Simulation summary

Within PBEsol (partly with r2SCAN force constants), ZnSe (zinc selenide) is found to have a highest phonon frequency ν_max of 7.36 THz, an orientation-averaged slow shear wave velocity of 2.18 km s⁻¹, a directionally averaged fast transverse sound velocity of 2.63 km s⁻¹ and an orientation-averaged P-wave velocity V_P of 4.47 km s⁻¹.
zinc-blende BP (F-43m) was studied in PBEsol (partly with r2SCAN force constants), where its highest phonon frequency ν_max equals 24.4 THz, its orientation-averaged slow shear wave velocity equals 6.92 km s⁻¹, its directionally averaged fast transverse sound velocity equals 7.60 km s⁻¹ and its orientation-averaged P-wave velocity V_P equals 11.4 km s⁻¹.